Simulation summary

crystal, theory, interfacial distance [angstrom]
TiAl(101) deposited on BN(0001) (layered boron nitride structure), r²SCAN+rVV10, 3.80
Ir(001) deposited on Sc2O3(110) (bixbyite structure), r²SCAN+rVV10, 1.61